Computed values

formula	system	theory	remark	deformation energy of the surface [eV]	deformation energy of the adsorbate [eV]	interaction energy of the deformed adsorbate and surface [eV]	nonlocal dispersion term of the adsorption energy [eV]
SiH$_3$(NiPr$_2$) on 1 ML Cl-capped Si(111) (one Cl atop each top Si)	coverage 0.87 × 10¹⁴ cm⁻², molecular state	r²SCAN+rVV10	the gap nearly closes, so it's sensitive to the cell and method	0.00	0.00	-0.43	-0.33